First-principles data

DFT-PBEsol run on B1 CsCl(001) surface, slab thickness = 6.9 Å finished: γ_surf = 0.1 J/m^2
DFT-PBEsol run on InCuAg2(100) surface [I-4m2], slab thickness = 6.1 Å finished: γ_surf = 1.1 J/m^2
DFT-r2SCAN run on zinc-blende InSb(110) surface [F-43m], slab thickness = 18.2 Å finished: γ_surf = 0.4 J/m^2
MACE-MPA-0 (machine-learned potential) run on NiAuSn2 [P-3m1], (11-20) surface, 8.3 Å film finished: γ_surf = 0.8 J/m^2